Compound, Case, Theory, Remark, Result
gaseous Fe(CO)4(NMe3), name: tetracarbonyl(trimethylamine)iron, B2GP-PLYP-D3(BJ)//ωB97X-D3(BJ), not checked against measurements; spin-contaminated; an electronic state is unsure, anion VDE (anion is a weakly bound complex of fragments) 2.57 eV
gaseous Co(C2Me2)(CO)2(NO), name: (2-butyne)dicarbonyl(nitrosyl)cobalt, B2GP-PLYP-D3(BJ)//ωB97X-D3(BJ), not checked against measurements; the double hybrid and the other functionals disagree; an electronic state is unsure, vertical detachment energy (VDE) of the anion 2.19 eV
gaseous SePhCl, name: chloro(phenyl)selenium, ωB97M-V//ωB97X-D3(BJ), not checked against measurements; spin-contaminated, vertical detachment energy (VDE) of the anion 3.17 eV
gaseous Hf(CF3)(NMe2)3, name: tris(dimethylamido)(trifluoromethyl)hafnium, ωB97M-V//ωB97X-D3(BJ), not checked against measurements; the ion is at best metastable, vertical detachment energy (VDE) of the anion 1.04 eV
gaseous MnCp(CO)(OH2), name: aqua(carbonyl)(cyclopentadienyl)manganese, PBE0-D3(BJ)//ωB97X-D3(BJ), not checked against measurements, anion VDE (anion is a weakly bound complex of fragments) 1.34 eV
gaseous CuCl(NMe3), name: chloro(trimethylamine)copper, PBE0-D3(BJ)//ωB97X-D3(BJ), not checked against measurements; the ion is at best metastable, anion VDE (anion is a weakly bound complex of fragments) 1.66 eV